Calculated properties

With r2SCAN meta-GGA, we obtain for cubic RbK2AlF6 [Fm-3m, cubic] an E_f of -3.37 eV per atom.
Calculations on cubic MgFe2O4 [Fd-3m, cubic] with r²SCAN+U yield an E_f of -2.07 eV per atom. As measured, it has a formation enthalpy of -1438 kJ/mol (298 K).